CsCl-type YSb / r2SCAN+rVV10 / unscreened plasma energy of free electrons: 3.79 eV / lowest plasmon: 15.35 eV / sunlight absorbed by an opaque piece: 50 % / daylight through a 10 nm film: 36 % / mean interband ε2 from 800 to 2500 nm: 20
Nb₂TaScC₄ in P2/m / r²SCAN / interband ε2 (3 eV): 12 / interband ε2 (5 eV): 12